- reaction in water in which H2O2 oxidizes the Si–H bond of SiH(SiH3)2–H (a molecular model of silicon), microsolvated by 6 additional H2O, c(etchant) = 1 mol/L, oxidation in multiple steps: r²SCAN-D4/SMD//B3LYP-D4 (remark: this method missed its lab check) Gibbs energy barrier at 25 °C (largest rise from the reactants or any minimum reached first) 99.8 kJ/mol, log10 of the Eyring rate per bond in s⁻¹ (25 °C, 1 mol/L of etchant) -4.7
- reaction of the HF2⁻ anion with Si(OH)2F–OSiH3 (model compound for SiO2) that cleaves the Si–O linkage in water, 4 additional explicit H₂O, etchant at 1 mol L⁻¹, alternative pathway (associative) rather than the lowest found: PBE0-D3(BJ)/SMD//B3LYP-D4 (remark: this method missed its lab check) Gibbs energy barrier at 25 °C (largest rise from the reactants or any minimum reached first) 40.1 kJ/mol
- Si-O bond breaking by F⁻(aq) in SiO2 modeled as a Si(OSiH3)F2-OSiH3 cluster, 3 additional explicit H₂O, etchant at 1 mol L⁻¹, alternative pathway (associative) rather than the lowest found: LC-ωPBE-D3(BJ)/SMD//B3LYP-D4 (remark: this method missed its lab check) Gibbs energy barrier at 25 °C (largest rise from the reactants or any minimum reached first) 52.2 kJ/mol
- aqueous-phase oxidation of GeH3-SiH3 (a cluster representing SiGe) at the Ge-Si bond by the ClO⁻ ion, microsolvated by 3 additional waters, 1 mol/L etchant, concerted oxidation: DLPNO-CCSD(T)/CBS//B3LYP-D4 plus ωB97M-V/SMD solvation (remark: this method missed its lab check; only the oxidant's O transfer was searched, and its Cl transfer may be much faster; ωB97M-V's barriers for Ge and SiGe are far above those from measured etch rates) Gibbs energy barrier at 25 °C (largest rise from the reactants or any minimum reached first) 59.8 kJ/mol, log10 of the Eyring rate per bond in s⁻¹ (25 °C, 1 mol/L of etchant) 2.3
- reaction of the HF2⁻ anion with SiH2(GeH3)–OH (model compound for SiGe) that cleaves the Si–O linkage in water, 3 additional explicit water molecules, 1 M etchant, associative mechanism: ωB97M-V/SMD//B3LYP-D4 (remark: this method missed its lab check; rough, as its top isn't a saddle) Gibbs energy barrier at 25 °C (largest rise from the reactants or any minimum reached first) 52.1 kJ/mol, log10 of the Eyring rate per bond in s⁻¹ (25 °C, 1 mol/L of etchant) 3.7, log10 of the second-order Eyring rate constant per bond in L mol⁻¹ s⁻¹ (25 °C, dilute limit) 3.7
- the aqueous cleavage of the Si-O bond of Si(OH)2F-OSiH3 (a cluster model of SiO2) by HF, 1 further explicit water, etchant at 1 mol/L, associative path: DLPNO-CCSD(T)/CBS//B3LYP-D4 plus ωB97M-V/SMD solvation (remark: this method missed its lab check) Gibbs energy barrier at 25 °C (largest rise from the reactants or any minimum reached first) 65.8 kJ/mol, log10 of the Eyring rate per bond in s⁻¹ (25 °C, 1 mol/L of etchant) 1.3
- aqueous acid hydrolysis (H3O⁺) of the Si-O bond joining Si(CH2CH2CF3)(CH3)2 and OSiH3 in a silylated-oxide or low-k-film cluster model, 3 additional explicit H₂O, etchant at 1 mol L⁻¹, alternative pathway (direct, no adduct) rather than the lowest found: PBE0-D3(BJ)/SMD//B3LYP-D4 (remark: this method missed its lab check; probably too high, as the hydronium must stay beside the bond) Gibbs energy barrier at 25 °C (largest rise from the reactants or any minimum reached first) 112.8 kJ/mol
- aqueous oxidation of the Si-Sb bond of SiF3-SbH2 (a cluster model of antimony-doped silicon) by peracetic acid, microsolvated by 3 additional H2O, c(etchant) = 1 mol/L, oxidation in multiple steps: ωB97M-V/C-PCM//B3LYP-D4 (remark: this method missed its lab check) Gibbs energy barrier at 25 °C (largest rise from the reactants or any minimum reached first) 67.0 kJ/mol, log10 of the Eyring rate per bond in s⁻¹ (25 °C, 1 mol/L of etchant) 1.1
- cleavage of the boron–nitrogen bond of B(NH2)2-NHB(NH2)2, a cluster model of BN, by water in aqueous solution, associative pathway in pure water, 3 extra explicit H2O: r²SCAN-D4/SMD//B3LYP-D4 (remark: this method missed its lab check) Gibbs energy barrier at 25 °C (largest rise from the reactants or any minimum reached first) 82.5 kJ/mol, log10 of the Eyring rate per bond in s⁻¹ (25 °C, in pure water) -1.7
- Si-Si bond-breaking attack of OH⁻(aq) on the Si(OH)3-SiF3 cluster model of silicon, 3 additional explicit H₂O, etchant at 1 mol L⁻¹, alternative pathway (associative) rather than the lowest found: LC-ωPBE-D3(BJ)/SMD//B3LYP-D4 (remark: this method missed its lab check) Gibbs energy barrier at 25 °C (largest rise from the reactants or any minimum reached first) 62.2 kJ/mol
- breaking of the hafnium-oxygen (Hf-O) bond of the HfO2 model cluster Hf(OH)3-OHf(OH)3 by ethanedioic acid in water, 3 additional explicit water molecules, 1 M etchant, pathway in which the metal first binds the incoming group: ωB97M-V/SMD//B3LYP-D4 (remark: this method missed its lab check; the metal has fewer neighbors than in many solids, so may react far more easily than its film; the metal may hold too few waters; ωB97M-V's barriers on metals are below measured ones; forms with a further bridge, which can be much lower, were left out) Gibbs energy barrier at 25 °C (largest rise from the reactants or any minimum reached first, even off the path) 53.4 kJ/mol, log10 of the Eyring rate per bond in s⁻¹ (25 °C, 1 mol/L of etchant) 3.4
- reaction of the HF2⁻ anion with Ti(OH)F2–OTi(OH)3 (model compound for TiO2) that cleaves the Ti–O linkage in water, explicit solvation by 3 extra H2O, etchant conc. 1 M, alternate mechanism to the lowest found, via initial addition of the new ligand to the metal: ωB97M-V/C-PCM//B3LYP-D4 (remark: this method missed its lab check; the metal has fewer neighbors than in many solids, so may react far more easily than its film; the metal may hold too few waters; ωB97M-V's barriers on metals are below measured ones; forms with a further bridge, which can be much lower, were left out) Gibbs energy barrier at 25 °C (largest rise from the reactants or any minimum reached first) 72.4 kJ/mol
- aqueous cleavage of the Si-O bond of Si-OH at a corner of the cube Si8O12, whose other corners bear H (a cluster model of SiO2) by acid hydrolysis with H3O⁺, 3 additional explicit water molecules, 1 M etchant, associative mechanism: ωB97M-V/SMD//B3LYP-D4 (remark: this method missed its lab check; probably too high, as the hydronium must stay beside the bond) Gibbs energy barrier at 25 °C (largest rise from the reactants or any minimum reached first) 91.7 kJ/mol, log10 of the Eyring rate per bond in s⁻¹ (25 °C, 1 mol/L of etchant) -3.3, log10 of the second-order Eyring rate constant per bond in L mol⁻¹ s⁻¹ (25 °C, dilute limit) -3.3
- aqueous cleavage of the Ge-Ge bond of GeH-Ge at a corner of a ten-atom cage cut from germanium and capped with H, as on a (111) face (a cluster model of germanium) by HF, 3 additional explicit H₂O, etchant at 1 mol L⁻¹, alternative pathway (direct, no adduct) rather than the lowest found: r²SCAN-D4/SMD//B3LYP-D4 (remark: this method missed its lab check; rough, as a constrained structure stands in for a saddle; ωB97M-V's barriers for Ge and SiGe are far above those from measured etch rates) Gibbs energy barrier at 25 °C (largest rise from the reactants or any minimum reached first) 178.6 kJ/mol
- the aqueous oxidation of the Si-Si bond of SiH(OSiH3)(SiH3)-SiH3 (a cluster model of silicon's native oxide) by H2O2 with HCl, 3 further explicit waters, etchant at 1 mol/L, its parts already together, an alternative to the lowest path found, multistep oxidation: ωB97M-V/C-PCM//B3LYP-D4 (remark: this method missed its lab check) Gibbs energy barrier at 25 °C (largest rise from the reactants or any minimum reached first) 131.9 kJ/mol
- the aqueous cleavage of the Si-Ge bond of SiH2(OH)-GeH3 (a cluster model of SiGe) by water (helped by H3PO4), 3 further explicit waters, etchant at 1 mol/L, direct path with no adduct: PBE0-D3(BJ)/SMD//B3LYP-D4 (remark: this method missed its lab check; ωB97M-V's barriers for Ge and SiGe are far above those from measured etch rates) Gibbs energy barrier at 25 °C (largest rise from the reactants or any minimum reached first) 97.0 kJ/mol, log10 of the Eyring rate per bond in s⁻¹ (25 °C, 1 mol/L of etchant) -4.2
- aqueous oxidation of the Si-H bond of SiH(GeH3)2-H (a SiGe cluster model) by H2O2 with NH3, stepwise oxidation mechanism, with 3 additional explicit waters, etchant as a preformed complex at 1 M: PBE0-D3(BJ)/SMD//B3LYP-D4 (remark: this method missed its lab check) Gibbs energy barrier at 25 °C (largest rise from the reactants or any minimum reached first) 100.4 kJ/mol, log10 of the Eyring rate per bond in s⁻¹ (25 °C, 1 mol/L of preassociated etchant) -4.8
- aqueous cleavage of the Si-H bond in SiH(NH2)2-H (cluster model of H-rich nitride or polysilazane) by OH⁻, 3 additional explicit water molecules, 1 M etchant, associative mechanism: ωB97M-V/C-PCM//B3LYP-D4 (remark: this method missed its lab check) Gibbs energy barrier at 25 °C (largest rise from the reactants or any minimum reached first) 60.8 kJ/mol, log10 of the Eyring rate per bond in s⁻¹ (25 °C, 1 mol/L of etchant) 2.1
- the aqueous cleavage of the Ge-Ge bond of GeH2(GeH3)-GeH3 (a cluster model of germanium) by water, 1 further explicit water, in pure water, direct path with no adduct: LC-ωPBE-D3(BJ)/SMD//B3LYP-D4 (remark: this method missed its lab check; a lower path may exist; ωB97M-V's barriers for Ge and SiGe are far above those from measured etch rates) Gibbs energy barrier at 25 °C (largest rise from the reactants or any minimum reached first) 209.0 kJ/mol, log10 of the Eyring rate per bond in s⁻¹ (25 °C, in pure water) -23.8
- Al-O bond breaking by HF(aq) in Al2O3 modeled as an AlCl2(H2O)-OAl(OH)2(H2O) cluster, 3 additional explicit water molecules, 1 M etchant, pathway in which the metal first binds the incoming group: LC-ωPBE-D3(BJ)/SMD//B3LYP-D4 (remark: this method missed its lab check; the metal has fewer neighbors than in many solids, so may react far more easily than its film; the metal may hold too few waters; ωB97M-V's barriers on metals are below measured ones; forms with a further bridge, which can be much lower, were left out) Gibbs energy barrier at 25 °C (largest rise from the reactants or any minimum reached first) 40.8 kJ/mol, log10 of the Eyring rate per bond in s⁻¹ (25 °C, 1 mol/L of etchant) 5.7
- Si nitride Si-N bond cleavage by H2F3⁻ (Si(OH)3-NHSi(OH)3 cluster, aqueous phase), 3 additional explicit water molecules, 1 M etchant, associative mechanism: ωB97M-V/C-PCM//B3LYP-D4 (remark: this method missed its lab check; ωB97M-V's Si-N barriers are far below those from measured etch rates) Gibbs energy barrier at 25 °C (largest rise from the reactants or any minimum reached first) 40.6 kJ/mol, log10 of the Eyring rate per bond in s⁻¹ (25 °C, 1 mol/L of etchant) 5.7
- aqueous-phase Si-N cleavage by HF + H3PO4 in Si(NH2)F2-NHSiH3 (SiN cluster model), with 3 extra water molecules treated explicitly, 1 mol L⁻¹ preassembled etchant, via an associative pathway: ωB97M-V/C-PCM//B3LYP-D4 (remark: this method missed its lab check; probably overstates the barrier, as another protonated group would leave first; ωB97M-V's Si-N barriers are far below those from measured etch rates) Gibbs energy barrier at 25 °C (largest rise from the reactants or any minimum reached first) 88.4 kJ/mol, log10 of the Eyring rate per bond in s⁻¹ (25 °C, 1 mol/L of preassociated etchant) -2.7
- Y-O bond breaking by HCl(aq) in Y2O3 modeled as an Y(OH)2(H2O)-OY(OH)2(H2O) cluster, alternative to the lowest reaction path found, bond from metal to entering group formed first, 3 extra explicit waters, c(etchant) = 1 mol/L, etchant fragments already together: ωB97M-V/SMD//B3LYP-D4 (remark: this method missed its lab check; the metal has fewer neighbors than in many solids, so may react far more easily than its film; the metal may hold too few waters; ωB97M-V's barriers on metals are below measured ones; forms with a further bridge, which can be much lower, were left out) Gibbs energy barrier at 25 °C (largest rise from the reactants or any minimum reached first) 56.6 kJ/mol
- oxidation by aqueous H2O2 plus NH3 of the Si-Si back bond of SiHF-Si on an edge of an H-capped Si10 cluster ((100) model), stepwise oxidation mechanism, with 3 additional explicit waters, etchant as a preformed complex at 1 M: ωB97M-V/SMD//B3LYP-D4 (remark: this method missed its lab check) Gibbs energy barrier at 25 °C (largest rise from the reactants or any minimum reached first) 25.5 kJ/mol, log10 of the Eyring rate per bond in s⁻¹ (25 °C, 1 mol/L of preassociated etchant) 8.3
- the aqueous cleavage of the Si-O bond of Si(OSiH3)2(CH3)-OSiH3 (a cluster model of a low-k organosilicate) by water (helped by acetic acid), 3 further explicit waters, etchant at 1 mol/L, an alternative to the lowest path found, associative path: LC-ωPBE-D3(BJ)/SMD//B3LYP-D4 (remark: this method missed its lab check) Gibbs energy barrier at 25 °C (largest rise from the reactants or any minimum reached first) 102.3 kJ/mol
- the aqueous oxidation of the Si-Si bond of SiH3-SiH3 (a cluster model of silicon) by HO2⁻, 4 further explicit waters, etchant at 1 mol/L, multistep oxidation: DLPNO-CCSD(T)/CBS//B3LYP-D4 plus ωB97M-V/SMD solvation (remark: this method missed its lab check) Gibbs energy barrier at 25 °C (largest rise from the reactants or any minimum reached first) 49.0 kJ/mol, log10 of the Eyring rate per bond in s⁻¹ (25 °C, 1 mol/L of etchant) 4.2
- aqueous cleavage of the Si-O bond of Si(OH)2F-OH by F⁻ with NH4⁺, with 3 extra water molecules treated explicitly, 1 mol L⁻¹ preassembled etchant, via an associative pathway: PBE0-D3(BJ)/SMD//B3LYP-D4 (remark: this method missed its lab check) Gibbs energy barrier at 25 °C (largest rise from the reactants or any minimum reached first) 53.7 kJ/mol, log10 of the Eyring rate per bond in s⁻¹ (25 °C, 1 mol/L of preassociated etchant) 3.4
- Si-Si bond-breaking attack of HF2⁻(aq) on the SiH2(SiH3)-SiH3 cluster model of silicon, 4 additional explicit H₂O, etchant at 1 mol L⁻¹, alternative pathway (direct, no adduct) rather than the lowest found: DLPNO-CCSD(T)/CBS//B3LYP-D4 plus ωB97M-V/SMD solvation (remark: this method missed its lab check) Gibbs energy barrier at 25 °C (largest rise from the reactants or any minimum reached first) 122.3 kJ/mol
- Si-O bond breaking by H3PO4(aq) in SiO2 modeled as a Si(OH)3-OSi(OH)3 cluster, 3 additional explicit H₂O, etchant at 1 mol L⁻¹, alternative pathway (associative) rather than the lowest found: PBE0-D3(BJ)/SMD//B3LYP-D4 (remark: this method missed its lab check) Gibbs energy barrier at 25 °C (largest rise from the reactants or any minimum reached first) 76.1 kJ/mol
- aqueous cleavage of the Si-O bond of Si(OH)2F-OH by HF2⁻ with NH4⁺, with 3 extra water molecules treated explicitly, 1 mol L⁻¹ preassembled etchant, via an associative pathway: PBE0-D3(BJ)/SMD//B3LYP-D4 (remark: this method missed its lab check) Gibbs energy barrier at 25 °C (largest rise from the reactants or any minimum reached first) 35.5 kJ/mol, log10 of the Eyring rate per bond in s⁻¹ (25 °C, 1 mol/L of preassociated etchant) 6.6
- the aqueous oxidation of the Si-Si bond of SiH3-SiH3 (a cluster model of silicon) by H2O2, no further explicit waters, etchant at 1 mol/L, one-step oxidation: PBE0-D3(BJ)/SMD//B3LYP-D4 (remark: this method missed its lab check; another saddle is lower in this method) Gibbs energy barrier at 25 °C (largest rise from the reactants or any minimum reached first) 162.7 kJ/mol, log10 of the Eyring rate per bond in s⁻¹ (25 °C, 1 mol/L of etchant) -15.7
- aqueous oxidation of the Si-Si bond of SiH(NH2)2-SiH3 (a cluster model of silicon-rich nitride) by H2O2, +3 explicit H₂O, c(etchant) = 1 mol/L, stepwise oxidation, alternative to the most favorable path found: PBE0-D3(BJ)/SMD//B3LYP-D4 (remark: this method missed its lab check) Gibbs energy barrier at 25 °C (largest rise from the reactants or any minimum reached first) 59.0 kJ/mol